DFT results

Gd2W4O15 [P2_1/c] was studied in Boltzmann equation in r²SCAN+U, where its fraction of the lattice thermal conductivity from wave-like tunneling at 300 K in r2SCAN with a Hubbard U correction equals 37.58 % and its mean fractional phonon linewidth ⟨Γ/ω⟩ at T = 300 K from r²SCAN+U equals 4.6 %. Within Boltzmann equation in r²SCAN+U, LaMoO3 [Pnma] is found to have a fraction of the lattice thermal conductivity from wave-like tunneling at 300 K in r2SCAN with a Hubbard U correction of 7.13 % and a mean fractional phonon linewidth ⟨Γ/ω⟩ at T = 300 K from r²SCAN+U of 2.2 %.